r²SCAN+rVV10 gives monoclinic (P21/c) HfO2 with Ba on 3.12% of the cation sites and compensating vacancies on 1.56% of the O sites (clamped to the polar phase's (111) plane at -1% biaxial strain, in its own lowest orientation, one quasi-random Hf31BaO63 cell) a mean BEC of Ba of 2.90 e, a mean BEC of Hf of 5.16 e and a mean BEC of O of -2.58 e. r²SCAN+rVV10 predicts that Ba-doped tetragonal (P42/nmc) HfO<sub>2</sub> with Ba on 6.25% of cation sites and compensating vacancies on 3.12% of O sites (fully relaxed, single Hf<sub>30</sub>Ba<sub>2</sub>O<sub>62</sub> SQS) (remark: the tetragonal cell is distorted, and is tetragonal only on average) has a mean BEC of Ba of 2.84 e, a mean BEC of Hf of 5.19 e and a mean BEC of O of -2.60 e. r²SCAN+rVV10 predicts that vacancy-compensated Ba-doped Pca2₁ Hf<sub>0.75</sub>Zr<sub>0.25</sub>O<sub>2</sub>, Ba on 3.12% of cation sites and vacancies on 1.56% of O sites (fully relaxed, single Hf<sub>23</sub>Zr<sub>8</sub>BaO<sub>63</sub> SQS) has a mean BEC of Ba of 2.86 e, a mean BEC of Hf of 5.22 e, a mean BEC of Zr of 5.25 e and a mean BEC of O of -2.62 e. r²SCAN+rVV10 predicts that vacancy-compensated Ba-doped Pca2₁ ZrO<sub>2</sub>, Ba on 3.12% of cation sites and vacancies on 1.56% of O sites ((001) film, ε<sub>xx</sub> = ε<sub>yy</sub> = -2%, single SQS cell (Zr<sub>31</sub>BaO<sub>63</sub>)) has a mean BEC of Ba of 2.88 e, a mean BEC of Zr of 5.36 e and a mean BEC of O of -2.68 e.